ZnMg₄Se₅ (304̄) (P2₁, no. 4) was studied in DFT (r2SCAN), where its specific surface energy equals 0.48 J m⁻².
Within r2SCAN+rVV10, Al₅Mg (112̄0) (P6/mmm, no. 191) is found to have a specific surface energy of 0.75 J m⁻².
Within r2SCAN+rVV10, anti-ThCr2Si2-type BiGd₂O₂ (102) is found to have a specific surface energy of 1.02 J m⁻².
Within DFT (LDA), B2 OsZr (211) is found to have a specific surface energy of 2.88 J m⁻².
Ti₃Y₄PbO₁₄ (202̄5) (R3̄m, no. 166) was studied in DFT (r2SCAN) (remark: may be polar), where its specific surface energy equals 1.25 J m⁻².
B2 ZnSc (110) was studied in r2SCAN+rVV10, where its specific surface energy equals 1.63 J m⁻².
Al₂Zn₁₀Ca (011) (Fmmm, no. 69) was studied in DFT (r2SCAN), where its specific surface energy equals 0.92 J m⁻².
AgP₃Se₆ (011) (C2, no. 5) was studied in r2SCAN+D4, where its specific surface energy equals 0.23 J m⁻².
Within DFT (r2SCAN), Zn₂AsN₃ (001) (Cmc2₁, no. 36) (remark: may be polar) is found to have a specific surface energy of 1.68 J m⁻².
Within DFT (r2SCAN), Ga₂Sr₂O₅ (010) (Pbca, no. 61) is found to have a specific surface energy of 1.24 J m⁻².
Within DFT (r2SCAN), PbAu₂Na₃ (010) (Fmm2, no. 42) is found to have a specific surface energy of 0.35 J m⁻².
Within r2SCAN+rVV10, SnZnCu₂Te₃Se (11̄1) (P1, no. 1) is found to have a specific surface energy of 0.50 J m⁻².
Within DFT (r2SCAN), cadmium(II) selenide (311) (Fm3̄m, no. 225) is found to have a specific surface energy of 0.38 J m⁻².
The (103) surface of Sc3TaRu4 (I4/mmm) was studied in DFT (r2SCAN), where its specific surface energy equals 2.46 J m⁻².
Sb₂TeS₅ (100) (Cmcm, no. 63) was studied in r2SCAN+rVV10 (remark: perhaps lowered by a distortion), where its specific surface energy equals 0.20 J m⁻².
27R-carborundum (101̄1) (R3m, no. 160) was studied in DFT (r2SCAN) (remark: may be polar), where its specific surface energy equals 3.34 J m⁻². Experiment gives SiC (phase not stated) a mean surface energy of 2.8 J/m² (ceramic).